DFT results

Task: estimate the DFT (PBEsol) result for the Ru-doped Σ5 (001) twist grain boundary of fcc Cu (replacing Cu, 1.56 solute atoms per nm²) (remark: the functionals differ on the solute's moment).
Answer: m_Ru, magnetic moment of the Ru solute 0.00 Bohr magnetons